LaLuAl2O6 in R32, rhombohedral, (0001) biaxial strain, ε∥ = +2.4%, ε⊥ = 0; r²SCAN; mean nearest-neighbour distance 2.014 Å; minimum first-shell distance around O 1.917 Å; longest center-to-vertex distance in the O coordination polyhedron 1.955 Å
scandium tantalate in P-4m2, tetragonal, constrained to the AlTaO4 lattice; GGA-PBE; mean nearest-neighbour distance 1.988 Å; mean bond length between the Sc site and its 4 nearest neighbours 2.025 Å